First-principles data

Within r2SCAN, the Mn$_{2}$Fe$_{5}$GaN$_{8}$(011) surface [Cmm2, #35] is found to have a surface energy σ of 1.48 J/m^2.

LiMnP [Pbam, #55] was studied in HSE06, where its calculated smallest direct gap equals 1.24 eV.

Within r2SCAN, by a search for non-collinear orders, Mg3MnRu3Sb3O20 [Cmm2] is found to have a total magnetic moment allowing for noncollinear order of 1.95 μB per formula unit.

zinc-blende BeS was studied in r2SCAN+rVV10, where its bulk modulus B equals 99 GPa. In experiments on BeS (F-43m), the bulk modulus is 105 GPa.